DFT results

| crystal | symmetry | method | ε<sub>1</sub> at 633 nm | ε″(633 nm) |
|---|---|---|---|---|
| zinc monoantimonide (ZnSb) | #2 | r2SCAN+rVV10 | 14 | 16 |
| Ir<sub>5</sub>Al | #65 | r²SCAN | -8.8 | 41 |
| La<sub>4</sub>Ga<sub>2</sub>Si<sub>5</sub> | #10 | r²SCAN | -1.0 | 20 |
| TiCu<sub>2</sub>Zn | #216 | r²SCAN | 1.8 | 14 |
| CrZn8 | I4/mmm | r²SCAN | -18 | 26 |
| La<sub>2</sub>Mg<sub>4</sub>RuAg | #38 | r²SCAN | -5.2 | 18 |
| Co<sub>2</sub>AlGe<sub>2</sub> | #164 | r²SCAN | 5.4 | 17 |
| Cu<sub>2</sub>Ge<sub>2</sub>AsP<sub>3</sub> | #5 | r²SCAN | 1.5 | 3.0 |
| Zr<sub>2</sub>CN | #123 | r²SCAN | -1.8 | 4.1 |
| ZrPdPtIn | F-43m | r²SCAN | 4.5 | 10 |
| CsCu<sub>4</sub>S<sub>3</sub> | #123 | r²SCAN | 5.7 | 0.54 |
| Mg<sub>4</sub>Rh<sub>5</sub>Sn | #123 | r²SCAN | -5.7 | 16 |
| MoCrNi<sub>2</sub> | #139 | r²SCAN | -1.5 | 42 |
| SrFeZnGa2 | P4/mmm | r²SCAN | 8.3 | 27 |
| VAuGa | #129 | r²SCAN | 11 | 25 |
| LaCu<sub>2</sub>Sb<sub>2</sub>O<sub>4</sub>S<sub>2</sub> | #139 | r2SCAN+rVV10 | 7.6 | 3.2 |